Calculated properties

* orthorhombic Cu2GeSe3 (space group Imm2), (010) surface, 11.9 Å film: PBE surface energy 0.2 J/m²
* NbTaHfC3(010) slab (space group Imm2), film 9.0 angstroms in thickness: r2SCAN surface energy 1.6 J/m²
* zinc-blende AlAs(110) slab, film 18.1 angstroms in thickness: r2SCAN (remark: doubtful: it includes the strain energy of another functional's geometry) surface energy 0.9 J/m²
* Ni2Si(100) slab (space group Pnma), film 5.0 angstroms in thickness: PBE surface energy 1.8 J/m²
* ZnSiO3(100) slab (space group C2/m), film 11.8 angstroms in thickness: PBE+U (remark: doubtful: it includes the strain energy of another functional's geometry) surface energy 1.9 J/m²
* LuF3(0001) slab (space group P-3c1), film 10.3 angstroms in thickness: PBEsol surface energy 0.5 J/m²
* NiCoB2(100) slab (space group Pmn21), film 5.9 angstroms in thickness: LDA (remark: doubtful: it includes the strain energy of another functional's geometry) surface energy 3.4 J/m²
* TiAu2 (space group I4/mmm), (001) surface, 4.2 Å film: PBEsol surface energy 1.7 J/m²
* hcp Ir(10-10) slab, film 14.3 angstroms in thickness: PBE surface energy 2.3 J/m²
* PtRhO4(010) slab (space group Cmmm), film 6.4 angstroms in thickness: WC (remark: doubtful: it includes the strain energy of another functional's geometry) surface energy 1.1 J/m²
* YTlBr4 (space group Cmmm), (010) surface, 5.2 Å film: PBEsol surface energy 0.0 J/m²
* chalcopyrite MgSiAs2(110) slab, film 10.5 angstroms in thickness: PBEsol surface energy 0.7 J/m²
* trirutile Ta2MgO6(001) slab, film 18.4 angstroms in thickness: PET-MAD-S 1.6 (machine-learned potential) surface energy 2.3 J/m²
* GaAlP2 (space group R3m), (11-20) surface, 7.7 Å film: PBEsol surface energy 0.9 J/m²
* hexagonal MoP(11-20) slab, film 9.6 angstroms in thickness: r2SCAN surface energy 2.6 J/m²
* Al4InSb5(11-20) slab (space group R3m), film 6.7 angstroms in thickness: PBE surface energy 0.5 J/m²
* RhSi(010) slab (space group P21/c), film 4.6 angstroms in thickness: PBEsol (remark: doubtful: it includes the strain energy of another functional's geometry) surface energy 2.1 J/m²
* NiCo2Fe(100) slab (space group I-4m2), film 3.5 angstroms in thickness: PET-OMat-S (machine-learned potential) surface energy 2.5 J/m²
* Ca2Cl3Br(11-20) slab (space group P-6m2), film 9.4 angstroms in thickness: PET-OMAD-S (machine-learned potential) surface energy 0.1 J/m²
* PdPtGe2(100) slab (space group Pmn21), film 7.3 angstroms in thickness: MACE-MPA-0 (machine-learned potential) surface energy 1.1 J/m²
* hcp Cd(0001) slab (space group P63/mmc), film 16.9 angstroms in thickness: PBE (remark: doubtful: it includes the strain energy of another functional's geometry) surface energy 0.2 J/m²; vs experiment: Cd (phase not stated): mean surface energy = 0.67 J/m² (573 K)
* W2NbSi6(001) slab (space group C2/m), film 4.5 angstroms in thickness: PBE surface energy 2.1 J/m²
* zinc-blende ZnS(110) slab (space group F-43m), film 3.8 angstroms in thickness: PET-OMAD-S (machine-learned potential) surface energy 0.4 J/m²
* Ni2HfSi2(100) slab (space group I4/mmm), film 5.6 angstroms in thickness: PBEsol surface energy 2.5 J/m²
* face-centered cubic Ag(001) slab, film 8.1 angstroms in thickness: LDA (remark: doubtful: it includes the strain energy of another functional's geometry) surface energy 1.3 J/m²; vs experiment: Ag (Fm-3m): mean surface energy = 1.14 J/m² (crystal-vapor)
* SnNi2Sc2(100) slab (space group P4/mbm), film 3.5 angstroms in thickness: r2SCAN (remark: doubtful: it includes the strain energy of another functional's geometry) surface energy 1.6 J/m²
* AlGa2AsSb2(100) slab (space group Imm2), film 8.6 angstroms in thickness: PET-MAD-S 1.6+D3(BJ) (machine-learned potential) surface energy 0.8 J/m²
* Al6P3As2Sb(100) slab (space group C2), film 12.0 angstroms in thickness: LAK (remark: doubtful: it includes the strain energy of another functional's geometry) surface energy 0.9 J/m²
* Al2GaP2As(010) slab (space group Imm2), film 7.8 angstroms in thickness: r²SCAN+D3(BJ) surface energy 1.1 J/m²
* IrRu3(100) slab (space group Imm2), film 4.0 angstroms in thickness: PET-OMAD-S (machine-learned potential) surface energy 3.5 J/m²
* AuNa2(100) slab (space group I4/mcm), film 14.8 angstroms in thickness: r²SCAN+SOC (remark: doubtful: it includes the strain energy of another functional's geometry) surface energy 0.4 J/m²
* Hf2N2O (space group C2/c), (001) surface, 7.2 Å film: LAK (remark: doubtful: it includes the strain energy of another functional's geometry) surface energy 1.6 J/m²